Calculated properties

Task: estimate the r²SCAN result for an O atom (of a hydroxyl; neighbours In at 2.11 Å (which has 5 O), In at 2.28 Å (6 O); H at 0.994 Å; 0.99 Å from the defect) at interstitial H (charge +1; as a hydroxyl; nearest metals Zn at 2.5 Å, In at 2.6 Å, In at 2.6 Å, Zn at 2.7 Å and In at 2.8 Å) in amorphous In-Zn-O with In:Zn = 2:1 (remark: such values missed their lab check; a learned potential made the glass; the sign means little, as η is near 1).
Answer: C_Q (e²qQ/h) of ¹⁷O 4.41 MHz and asymmetry parameter η of the electric field gradient tensor 0.94

Q: What does r²SCAN give for an O atom (bonded to 1 Ga and 2 Zn at 1.83 to 1.96 Å) (the higher in coupling of 2 such) in amorphous Ga-Zn-O with Ga:Zn = 1:2 (sample 7, generated by quenching, no defect introduced) (remark: such values missed their lab check; a learned potential made the glass)?
A: The C_Q (e²qQ/h) of ¹⁷O is 4.76 MHz and the asymmetry parameter η of the electric field gradient tensor is 0.38.

Q: What does LAK on r2SCAN geometries give for an O atom (bonded to 2 Ga and 1 Zn; 3.70 Å from the defect) at interstitial H (charge +1; as a hydroxyl; nearest metals Ga at 2.4 Å, Ga at 2.4 Å, Ga at 2.6 Å, Zn at 2.7 Å and Zn at 3.1 Å) in amorphous Ga-Zn-O with Ga:Zn = 5:1 (remark: such values missed their lab check; a learned potential made the glass)?
A: The C_Q (e²qQ/h) of ¹⁷O is 3.35 MHz.

Q: What does LAK on r2SCAN geometries give for an O atom (bonded to 2 In and 2 Ga; 2.92 Å from the defect) at an O vacancy (charge 0; the missing O was bonded to 3 In; nearest metals In at 1.6 Å, In at 2.2 Å, In at 2.6 Å, In at 2.8 Å and Ga at 3.0 Å) in amorphous In-Ga-O with In:Ga = 3:1 (remark: such values missed their lab check; a learned potential made the glass)?
A: The C_Q (e²qQ/h) of ¹⁷O is 3.18 MHz.

Q: What does LAK on r2SCAN geometries give for an O atom (bonded to 4 Zn; 3.47 Å from the defect) at an O vacancy (charge 0; the missing O was bonded to 1 In and 2 Zn; nearest metals Zn at 1.6 Å, Zn at 1.7 Å, In at 1.8 Å, Zn at 2.8 Å and In at 3.0 Å) in amorphous InGaZnO_x (In/Ga/Zn molar ratio 1/1/4) (remark: such values missed their lab check; a learned potential made the glass)?
A: The C_Q (e²qQ/h) of ¹⁷O is -0.97 MHz.

Q: What does r²SCAN give for an O atom (bonded to 3 In and 1 Ga; 2.49 Å from the defect) at an O vacancy (charge 0; the missing O was bonded to 2 In, 1 Ga and 1 Zn; nearest metals In at 1.7 Å, Ga at 1.8 Å, Zn at 2.2 Å, In at 2.4 Å and In at 3.4 Å) in amorphous In-Ga-Zn oxide (In:Ga:Zn = 3:2:1) (remark: such values missed their lab check; a learned potential made the glass)?
A: The C_Q (e²qQ/h) of ¹⁷O is 2.91 MHz and the asymmetry parameter η of the electric field gradient tensor is 0.79.

Task: estimate the r²SCAN result for an O atom (bonded to 2 In and 2 Ga; to 2 In and 1 Ga without the defect; 2.57 Å from the defect) at an O vacancy holding two H (charge 0; as two H on metals; the missing O was bonded to 1 In, 1 Ga and 1 Zn; nearest metals Ga at 1.7 Å, Zn at 2.0 Å, In at 2.6 Å, Zn at 3.0 Å and In at 3.6 Å) in a-InGaZnO4 (low density, 5.24 g/cc) (remark: such values missed their lab check; a learned potential made the glass; includes a lasting rearrangement of the glass).
Answer: C_Q (e²qQ/h) of ¹⁷O 3.92 MHz and asymmetry parameter η of the electric field gradient tensor 0.58

Q: What does LAK on r2SCAN geometries give for an O atom (bonded to 1 Ga and 2 Zn; 3.92 Å from the defect) at interstitial H (charge -1; as a hydroxyl; nearest metals Zn at 2.2 Å, Zn at 2.3 Å, Zn at 2.4 Å, Zn at 2.5 Å and Zn at 2.8 Å) in amorphous Ga-Zn-O with Ga:Zn = 1:1 (remark: such values missed their lab check; a learned potential made the glass; metals trap two of the electrons; includes a lasting rearrangement of the glass)?
A: The C_Q (e²qQ/h) of ¹⁷O is 3.12 MHz.

Task: estimate the r²SCAN result for an O atom (bonded to 1 In and 2 Ga; 2.70 Å from the defect) at an O vacancy with one H 3.9 Å away (charge -1; as H on metal; the missing O was bonded to 2 In and 1 Zn; the metals nearest to the vacant site are Ga at 1.1 Å, Zn at 1.8 Å, Zn at 2.0 Å, In at 3.3 Å and Zn at 3.4 Å) in amorphous InGaZnO_x (In/Ga/Zn molar ratio 3/1/1) (remark: such values missed their lab check; a learned potential made the glass; it may ionize in a larger cell; metals trap two of the electrons, and in HSE06 such forms are almost never as stable as charge +1).
Answer: C_Q (e²qQ/h) of ¹⁷O 5.94 MHz and asymmetry parameter η of the electric field gradient tensor 0.31

Task: estimate the HSE06 on r2SCAN geometries result for an O atom (bonded to 3 In; 3.38 Å from the defect) at interstitial H (charge -1; as H on metal; nearest metals Ga at 1.6 Å, In at 2.3 Å, In at 2.9 Å, In at 3.5 Å and In at 3.6 Å) in amorphous In-Ga oxide (In:Ga = 2:1) (remark: such values missed their lab check; a learned potential made the glass; usually not the lowest form at this charge; includes a lasting rearrangement of the glass).
Answer: C_Q (e²qQ/h) of ¹⁷O 3.94 MHz

Task: estimate the LAK on r2SCAN geometries result for an O atom (bonded to 1 In and 2 Ga; 2.92 Å from the defect) at an O vacancy (charge +2; the missing O was bonded to 1 In and 2 Ga; nearest metals Ga at 2.1 Å, Ga at 2.3 Å, In at 2.4 Å, Ga at 3.1 Å and Ga at 3.2 Å) in amorphous In-Ga-O with In:Ga = 1:5 (remark: such values missed their lab check; a learned potential made the glass; includes a lasting rearrangement of the glass; the sign means little, as η is near 1).
Answer: C_Q (e²qQ/h) of ¹⁷O 5.16 MHz

Task: estimate the HSE06 on r2SCAN geometries result for an O atom (bonded to 3 In and 1 Zn; 2.79 Å from the defect) at an O vacancy holding two H (charge 0; as two H on metals; the missing O was bonded to 3 In; nearest metals In at 2.0 Å, In at 2.1 Å, In at 2.2 Å, In at 3.3 Å and Zn at 3.3 Å) in amorphous In-Zn-O with In:Zn = 5:1 (remark: such values missed their lab check; a learned potential made the glass).
Answer: C_Q (e²qQ/h) of ¹⁷O 3.02 MHz

Q: What does r²SCAN give for an O atom (bonded to 3 Ga; 3.10 Å from the defect) (the higher in coupling of 2 such) at interstitial H (charge -1; as H on metal; nearest metals Ga at 1.7 Å, Ga at 1.8 Å, Ga at 2.6 Å, Zn at 2.7 Å and In at 3.1 Å) in amorphous InGaZnO_x (In/Ga/Zn molar ratio 1/4/1) (remark: such values missed their lab check; a learned potential made the glass; usually not the lowest form at this charge)?
A: The C_Q (e²qQ/h) of ¹⁷O is 6.10 MHz and the asymmetry parameter η of the electric field gradient tensor is 0.28.

Q: What does r²SCAN give for an O atom (bonded to 4 Zn; 3.98 Å from the defect) at interstitial H (charge -1; as H on metal; nearest metals Zn at 1.6 Å, In at 2.2 Å, Zn at 2.4 Å, Zn at 3.1 Å and In at 3.3 Å) in amorphous In-Zn-O with In:Zn = 1:2 (remark: such values missed their lab check; a learned potential made the glass; usually not the lowest form at this charge; the sign means little, as η is near 1)?
A: The C_Q (e²qQ/h) of ¹⁷O is 1.88 MHz and the asymmetry parameter η of the electric field gradient tensor is 0.94.

Q: What does HSE06 on r2SCAN geometries give for an O atom (bonded to 3 In; 3.78 Å from the defect) at interstitial H (charge -1; as H on metal; nearest metals Ga at 1.6 Å, In at 2.8 Å, In at 3.1 Å, In at 3.3 Å and Ga at 3.3 Å) in amorphous InGaZnO_x (In/Ga/Zn molar ratio 4/1/1) (remark: such values missed their lab check; a learned potential made the glass; usually not the lowest form at this charge)?
A: The C_Q (e²qQ/h) of ¹⁷O is -2.52 MHz.

Task: estimate the HSE06 on r2SCAN geometries result for an O atom (bonded to 2 Ga and 1 Zn; 2.49 Å from the defect) at interstitial H (charge -1; as a hydroxyl; nearest metals Ga at 2.4 Å, Zn at 2.6 Å, Zn at 2.7 Å, Zn at 3.1 Å and Ga at 3.2 Å) in amorphous Ga-Zn-O with Ga:Zn = 2:1 (remark: such values missed their lab check; a learned potential made the glass; metals trap two of the electrons; the sign means little, as η is near 1).
Answer: C_Q (e²qQ/h) of ¹⁷O 5.30 MHz

Task: estimate the HSE06 on r2SCAN geometries result for an O atom (bonded to 2 In, 1 Ga and 1 Zn; 3.71 Å from the defect) at an O vacancy holding one H (charge -1; as H on metal; the missing O was bonded to 1 In, 1 Ga and 1 Zn; nearest metals Zn at 1.7 Å, Ga at 1.9 Å, In at 2.6 Å, Ga at 3.0 Å and Ga at 3.4 Å) in amorphous In-Ga-Zn oxide (In:Ga:Zn = 1:2:1) (remark: such values missed their lab check; a learned potential made the glass; it may ionize in a larger cell; metals trap two of the electrons, and in HSE06 such forms are almost never as stable as charge +1).
Answer: C_Q (e²qQ/h) of ¹⁷O 4.17 MHz

Q: What does LAK on r2SCAN geometries give for an O atom (bonded to 3 Ga; 3.06 Å from the defect) at interstitial H (charge -1; as a hydroxyl; nearest metals Ga at 2.5 Å, In at 2.7 Å, Ga at 2.8 Å, Ga at 3.0 Å and In at 3.1 Å) in amorphous In-Ga-O with In:Ga = 1:2 (remark: such values missed their lab check; a learned potential made the glass; metals trap two of the electrons, and in HSE06 such forms are almost never as stable as charge +1)?
A: The C_Q (e²qQ/h) of ¹⁷O is 5.20 MHz.

Task: estimate the HSE06 on r2SCAN geometries result for an O atom (bonded to 1 In and 3 Zn; 2.75 Å from the defect) at an O vacancy (charge 0; the missing O was bonded to 1 Ga and 3 Zn; nearest metals Ga at 1.6 Å, Zn at 1.6 Å, Zn at 2.1 Å, Zn at 2.4 Å and Ga at 3.4 Å) in amorphous In-Ga-Zn oxide (In:Ga:Zn = 1:3:6) (remark: such values missed their lab check; a learned potential made the glass).
Answer: C_Q (e²qQ/h) of ¹⁷O 2.95 MHz

Task: estimate the LAK on r2SCAN geometries result for an O atom (of a hydroxyl; neighbours In at 2.19 Å (which has 6 O), In at 2.22 Å (6 O); H at 0.974 Å; 0.97 Å from the defect) at interstitial H (charge -1; as a hydroxyl; nearest metals Zn at 2.6 Å, Zn at 2.6 Å, In at 2.7 Å, In at 2.7 Å and Zn at 3.0 Å) in amorphous In-Zn-O with In:Zn = 1:1 (remark: such values missed their lab check; a learned potential made the glass; it may ionize in a larger cell; metals trap two of the electrons, and in HSE06 such forms are almost never as stable as charge +1; includes a lasting rearrangement of the glass).
Answer: C_Q (e²qQ/h) of ¹⁷O 6.68 MHz and asymmetry parameter η of the electric field gradient tensor 0.75

Q: What does HSE06 on r2SCAN geometries give for an O atom (bonded to 2 In, 1 Ga and 1 Zn; 3.34 Å from the defect) at an O vacancy (charge +2; the missing O was bonded to 1 In, 2 Ga and 1 Zn; nearest metals In at 2.0 Å, Ga at 2.0 Å, Zn at 2.2 Å, Ga at 2.4 Å and Ga at 3.4 Å) in amorphous InGaZnO_x (In/Ga/Zn molar ratio 2/3/1) (remark: such values missed their lab check; a learned potential made the glass; includes a lasting rearrangement of the glass)?
A: The C_Q (e²qQ/h) of ¹⁷O is 5.05 MHz.

Task: estimate the r²SCAN result for an O atom (neighbours Ga at 1.86 Å (which has 4 O), Zn at 1.92 Å (4 O), Zn at 2.05 Å (5 O); 2.64 Å from the defect) at an O vacancy with one H 2.7 Å away (charge -1; as H on metal; the missing O was bonded to 1 In, 1 Ga and 1 Zn; the metals nearest to the vacant site are Zn at 1.8 Å, In at 1.8 Å, In at 2.8 Å, In at 2.9 Å and Ga at 3.1 Å) in amorphous InGaZnO_x (In/Ga/Zn molar ratio 4/2/3) (remark: such values missed their lab check; a learned potential made the glass; metals trap two of the electrons, and in HSE06 such forms are almost never as stable as charge +1; the sign means little, as η is near 1).
Answer: C_Q (e²qQ/h) of ¹⁷O 5.37 MHz and asymmetry parameter η of the electric field gradient tensor 0.89

Task: estimate the LAK on r2SCAN geometries result for an O atom (bonded to 3 In and 1 Ga; to 2 In and 1 Ga without the defect; 3.58 Å from the defect) at an O vacancy with one H 3.4 Å away (charge -1; as H on metal; the missing O was bonded to 3 In and 1 Ga; the metals nearest to the vacant site are In at 1.5 Å, In at 2.0 Å, Ga at 2.2 Å, In at 3.3 Å and Ga at 3.6 Å) in amorphous In-Ga-O with In:Ga = 1:1 (remark: such values missed their lab check; a learned potential made the glass; metals trap two of the electrons, and in HSE06 such forms are almost never as stable as charge +1).
Answer: C_Q (e²qQ/h) of ¹⁷O 2.36 MHz

Task: estimate the r²SCAN result for an O atom (bonded to 4 Zn; 3.14 Å from the defect) at an O vacancy holding two H (charge 0; as two H on metals; the missing O was bonded to 4 Zn; nearest metals Zn at 1.9 Å, Zn at 1.9 Å, Zn at 2.3 Å, Zn at 2.4 Å and Zn at 3.1 Å) in amorphous In-Zn-O with In:Zn = 1:5 (remark: such values missed their lab check; a learned potential made the glass; the sign means little, as η is near 1).
Answer: C_Q (e²qQ/h) of ¹⁷O 2.69 MHz and asymmetry parameter η of the electric field gradient tensor 0.92

Q: What does LAK on r2SCAN geometries give for an O atom (neighbours Ga at 1.87 Å (which has 4 O), Zn at 1.89 Å (3 O), Zn at 1.99 Å (4 O), Zn at 2.37 Å (4 O); 2.66 Å from the defect) at an O vacancy (charge +2; the missing O was bonded to 1 Ga and 2 Zn; nearest metals Zn at 2.2 Å, Zn at 2.3 Å, Ga at 2.7 Å, Ga at 3.1 Å and Zn at 3.3 Å) in amorphous Ga-Zn-O with Ga:Zn = 1:5 (remark: such values missed their lab check; a learned potential made the glass; includes a lasting rearrangement of the glass)?
A: The C_Q (e²qQ/h) of ¹⁷O is 3.46 MHz and the asymmetry parameter η of the electric field gradient tensor is 0.38.

Task: estimate the HSE06 on r2SCAN geometries result for an O atom (bonded to 2 In and 1 Zn; to 3 In and 1 Zn without the defect; 3.27 Å from the defect) at interstitial H (charge -1; as a hydroxyl; nearest metals Zn at 2.4 Å, Zn at 2.5 Å, Ga at 2.5 Å, In at 2.8 Å and Ga at 3.0 Å) in amorphous InGaZnO_x (In/Ga/Zn molar ratio 2/1/3) (remark: such values missed their lab check; a learned potential made the glass; metals trap two of the electrons, and in HSE06 such forms are almost never as stable as charge +1; includes a lasting rearrangement of the glass).
Answer: C_Q (e²qQ/h) of ¹⁷O 4.28 MHz